First-principles data

HfV (R-3m, rhombohedral) by PBE => density of states at the Fermi level 1.895 states/eV per atom, mean Fermi velocity 3.436 10⁵ m/s